First-principles data

crystal, space group, method, density of states within about 0.4 eV of the Fermi energy [states/eV per atom], enthalpy of mixing ΔH_mix from the I4/mmm end members TiPd3 and TiNi3 [meV per atom]
intermetallic Ti2Ni3Pd3, "C222, #21", OFR2, 0.899, 43.27